{"compound": "α-SnO", "space_group": "P4/nmm", "system": "interstitial Cl", "method": "DD-RSH-CAM", "nearest-neighbour Cl–Sn distance, charge state +1 [Å]": 2.32}